According to r2SCAN+rVV10 on rev-vdW-DF2 geometries, an ordered monolayer of the thiol C4H10S (R-SH → RS* + ½ H2, R = butyl) on bare Cu(100) substrate (molecular coverage 5.26 nm⁻², 2 per periodic cell) (remark: not checked against measurements; without the metal adatoms that real thiolates bind) has a reaction energy per molecule (from the uncoated surface and the gas, negative if favourable) of -1.93 eV.